Simulation summary

| Formula | Case | Functional | Remark | Result |
|---|---|---|---|---|
| amorphous InGaZnO4 (cooled at 3 K/ps) | H atom (of a hydroxyl; nearest O at 0.997 and 1.70 Å; its O has Ga at 1.88 Å (which has 4 O), In at 2.18 Å (6 O)) at interstitial H (charge +1; as a hydroxyl; nearest metals Ga at 2.3 Å, In at 2.5 Å, In at 2.8 Å, In at 3.1 Å and Zn at 3.2 Å) | HSE06 on r²SCAN geometries | such values missed their lab check, which had only other elements; a learned potential made the glass | ²H quadrupolar coupling constant (C_Q) 0.202 MHz; asymmetry parameter η of the electric field gradient tensor 0.10 |
| amorphous SiO$_2$ with 4.1 OH/nm² | reaction O-[C2H6ClSi]* + HfCl4 → O-HfCl3* + [C2H6ClSi]Cl at a full inhibitor layer of dichlorodimethylsilane (bound by SiMe2Cl2 + H* → SiC2H6Cl* + HCl; 2.8 per nm²), 1.45 nm² supercell | rev-vdW-DF2//r²SCAN+rVV10 | not checked against measurements; one patch of a glass that a learned potential made; the slab has a lower form | E$_{TS}$ − E(separated reactants) 1.52 eV; surface reaction barrier starting from the adsorbed state 1.89 eV; ΔE$_{rxn}$ (separated reactants → adsorbed products) 0.23 eV; reaction energy including product desorption, relative to the separated reactants 0.37 eV |